DFT results

amorphous oxide of In and Zn in the atomic ratio 5:1, O atom (bonded to 3 In and 1 Zn; 2.70 Å from the defect) at an O vacancy holding two H (charge +2; as one H on metal and a hydroxyl; the missing O was bonded to 3 In; nearest metals In at 2.0 Å, In at 2.3 Å, In at 2.7 Å, Zn at 2.8 Å and In at 3.5 Å) by r2SCAN meta-GGA (remark: such values missed their lab check; a learned potential made the glass) => ¹⁷O quadrupolar coupling constant C_Q -1.09 MHz, electric-field-gradient (EFG) asymmetry η 0.50
amorphous Ga2O3, O atom (bonded to 3 Ga at 1.81 to 1.95 Å), defect-free, quenched sample 7 by r²SCAN with semicore states (remark: such values missed their lab check; a learned potential made the glass) => ¹⁷O quadrupolar coupling constant C_Q 5.90 MHz
amorphous oxide of In and Ga in the atomic ratio 1:5, O atom (bonded to 2 Ga; 2.84 Å from the defect) at an O vacancy holding two H (charge 0; as two H on metals; the missing O was bonded to 1 In and 2 Ga; nearest metals Ga at 1.6 Å, Ga at 2.1 Å, In at 2.4 Å, Ga at 3.2 Å and Ga at 3.6 Å) by r2SCAN meta-GGA (remark: such values missed their lab check; a learned potential made the glass) => ¹⁷O quadrupolar coupling constant C_Q -4.90 MHz, electric-field-gradient (EFG) asymmetry η 0.79
amorphous oxide of Ga and Zn in the atomic ratio 1:5, O atom (bonded to 4 Zn; 3.89 Å from the defect) at interstitial H (charge -1; as a hydroxyl; nearest metals Ga at 2.4 Å, Zn at 2.6 Å, Zn at 2.7 Å, Zn at 2.8 Å and Zn at 2.8 Å) by HSE06 on r²SCAN geometries (remark: such values missed their lab check; a learned potential made the glass; metals trap two of the electrons, and in HSE06 such forms are almost never as stable as charge +1; includes a lasting rearrangement of the glass) => ¹⁷O quadrupolar coupling constant C_Q -2.34 MHz
amorphous In-Ga oxide (In:Ga = 1:2), O atom (bonded to 3 In; 3.08 Å from the defect) at an O vacancy holding one H (charge +1; as H on metal; the missing O was bonded to 3 In and 1 Ga; nearest metals Ga at 1.9 Å, In at 2.1 Å, In at 2.3 Å, In at 2.7 Å and In at 3.6 Å) by HSE06 on r²SCAN geometries (remark: such values missed their lab check; a learned potential made the glass) => ¹⁷O quadrupolar coupling constant C_Q 5.67 MHz
amorphous In-Ga oxide (In:Ga = 2:1), O atom (bonded to 4 In; 2.83 Å from the defect) at an O vacancy (charge 0; the missing O was bonded to 2 In and 2 Ga; nearest metals Ga at 1.6 Å, Ga at 1.7 Å, In at 2.6 Å, In at 2.8 Å and Ga at 3.4 Å) by HSE06 on r²SCAN geometries (remark: such values missed their lab check; a learned potential made the glass; includes a lasting rearrangement of the glass) => ¹⁷O quadrupolar coupling constant C_Q 3.56 MHz
a-InGaZnO (In:Ga:Zn = 1:1:2), O atom (neighbours Zn at 1.98 Å (which has 4 O), Zn at 2.00 Å (4 O), In at 2.15 Å (5 O), In at 2.25 Å (6 O); 2.56 Å from the defect) at an O vacancy (charge 0; the missing O was bonded to 1 In and 2 Zn; nearest metals Zn at 1.6 Å, Zn at 1.6 Å, In at 2.1 Å, Zn at 2.8 Å and In at 3.0 Å) by r2SCAN meta-GGA (remark: such values missed their lab check; a learned potential made the glass) => ¹⁷O quadrupolar coupling constant C_Q 2.74 MHz, electric-field-gradient (EFG) asymmetry η 0.45
amorphous oxide of In and Zn in the atomic ratio 2:1, O atom (bonded to 2 In and 2 Zn; 3.83 Å from the defect) at an O vacancy (charge +2; the missing O was bonded to 1 In and 3 Zn; nearest metals Zn at 1.8 Å, Zn at 2.0 Å, In at 2.7 Å, Zn at 2.7 Å and In at 3.3 Å) by LAK on r²SCAN geometries (remark: such values missed their lab check; a learned potential made the glass) => ¹⁷O quadrupolar coupling constant C_Q -2.74 MHz